Calculations on RbCa2Nb3O10 in P4/mmm with GGA-PBE yield a calculated energy gap of 1.6 eV.

With rev-vdW-DF2, we obtain for PbHgTe2 in P3m1, #156 an average volume per atom of 38 A^3/atom.

Calculations on cubic PbTiO3 with GGA-PBE yield a calculated Eg^dir of 1.613 eV.

Calculations on ZrOSe in I-4m2, #119 with GGA-PBEsol yield an average volume per atom of 20 A^3/atom.

Calculations on a sheet of CdSc2Se4 with HSE yield a calculated energy gap of 2.1 eV.

Calculations on NbCo in Pm-3m, #221 with PET-OMat-S (machine-learned potential) yield an average volume per atom of 15 A^3/atom.

Calculations on ordered AlP0.5Sb0.5 in P3m1, #156 with HSEsol yield a calculated energy gap of 0.9 eV.

With r²SCAN, we obtain for Ni3GeSi2 in Pm, #6 (-1% uniaxial strain along [001]) a density of states within about 0.4 eV of the Fermi energy of 0.296 states/eV per atom.